formula	symmetry	method	result	experiment
rock-salt LaN	Fm-3m	DFT-r2SCAN	density 6.80 g/cm³; energy above competing phases 12 meV/atom; cohesive energy 5.88 eV/atom	density 6.73 g/cm³ (cubic, 298 K), cohesive energy 1205 kJ/mol (heats of formation)
Mn3SnC	Pm-3m	DFT-r2SCAN	density 7.17 g/cm³; energy above competing phases -27 meV/atom; cohesive energy 4.21 eV/atom; states at Fermi level 0.77 per eV per atom	-
Sc4SiS3	I4/mmm	DFT-r2SCAN	density 3.43 g/cm³; energy above competing phases -4 meV/atom; cohesive energy 5.52 eV/atom; states at Fermi level 0.37 per eV per atom	-
PbTh2N2	I4/mmm	DFT-r2SCAN	density 9.65 g/cm³; energy above competing phases -24 meV/atom; cohesive energy 6.41 eV/atom; states at Fermi level 0.32 per eV per atom	-